a-In-Ga-O (In:Ga = 1:1) containing an O_i defect, site hosting a peroxide anion at net defect charge 0, cation–O distances 1.90 Å (Ga), 2.18 and 2.53 Å (both In) for one atom, 2.13 and 2.43 Å (both In) for the other by hybrid DFT (HSE06) (remark: a learned potential made the glass; not checked against measurements, and a related check on crystals missed; a single hole may be bound too weakly; one site in one model; a lower form of another sort isn't counted) -> (-2/-1) CTL below the CBM 1.56 eV, (-2/-1) CTL above the VBM 0.99 eV
chlorine interstitial (Cl_i) in a-In-Ga-Zn-O with In:Ga:Zn = 1:2:1, at a site where it is a chloride anion at net charge -1, Cl bound to neighboring Zn at 2.30 Å and In at 2.82 Å, electron chemical potential at the CBM, μ_Cl = ½μ(Cl2) by DFT (r2SCAN) (remark: a learned potential made the glass; not checked against measurements; one site in one model) -> formation energy in charge state -1 -0.21 eV